Simulation summary

Nb₃ZrO₈ in #121, ε_biax = +0.75% in the (110) plane / MACE-MPA-0 (machine-learned potential) (remark: doubtful: the cells may differ in a second way, such as a distortion that only some of them made, so their differences needn't come from the stated change) / elastic strain energy: -3.644 meV/atom / average in-plane stress (σxx + σyy)/2 (tensile > 0): -2.636 GPa
Al₃As₂Sb in #156, +1.5% uniaxial deformation along [11̄00], cell otherwise fixed / DFT-PBEsol / elastic strain energy: 1.889 meV/atom / applied uniaxial stress (σ > 0 for tension): 1.656 GPa
ordered Ta₀.₅Nb₀.₅P in #44, ε_biax = +1% in the (010) plane / WC / elastic strain energy: 3.280 meV/atom / average in-plane stress (σxx + σyy)/2 (tensile > 0): 3.136 GPa
ordered Mg₀.₂₅Zn₀.₇₅O in #160, ε_biax = -0.5% in the (101̄0) plane / PET-OMAD-S (machine-learned potential) / elastic strain energy: 0.348 meV/atom / average in-plane stress (σxx + σyy)/2 (tensile > 0): -0.929 GPa
ordered In₀.₅Ga₀.₅N in #156, uniaxial [11̄00] strain of -1.2% / DFT-PBE / elastic strain energy: 1.211 meV/atom / applied uniaxial stress (σ > 0 for tension): -2.229 GPa
NbW₃Se₅Te₃ in #8, ε_biax = +1% in the (100) plane / rev-vdW-DF2 / elastic strain energy: 2.554 meV/atom / average in-plane stress (σxx + σyy)/2 (tensile > 0): 1.720 GPa
Hf₂ZrTiO₈ in #6, ε_biax = -1.5% in the (001) plane / MACE-MPA-0 (machine-learned potential) / elastic strain energy: 2.560 meV/atom / average in-plane stress (σxx + σyy)/2 (tensile > 0): -2.425 GPa
In4GaAlAs6 in P3m1, +1.6% biaxial strain in the (0001) plane / DFT (LDA) / elastic strain energy: 5.143 meV/atom / average in-plane stress (σxx + σyy)/2 (tensile > 0): 1.963 GPa
scheelite-type CaMoO₄ in #88, ε_biax = -0.5% in the (001) plane / PET-MAD-S 1.6 (machine-learned potential) / elastic strain energy: 0.362 meV/atom / average in-plane stress (σxx + σyy)/2 (tensile > 0): -0.897 GPa
Cd₂ZnSSe₂ in #8, ε_biax = +1% in the (100) plane / DFT-r2SCAN / elastic strain energy: 1.057 meV/atom / average in-plane stress (σxx + σyy)/2 (tensile > 0): 0.764 GPa
Cd₂Hg₃Se₂Te₃ in #44, ε_biax = +3% in the (001) plane / PET-OMat-S (machine-learned potential) / elastic strain energy: 6.429 meV/atom / average in-plane stress (σxx + σyy)/2 (tensile > 0): 0.977 GPa
CaCdZn₂O₄ in #38, under biaxial strain of +3% in the (010) plane, other dimensions fixed / PET-OMat-S+D3(BJ) (machine-learned potential) / elastic strain energy: 19.93 meV/atom / average in-plane stress (σxx + σyy)/2 (tensile > 0): 6.630 GPa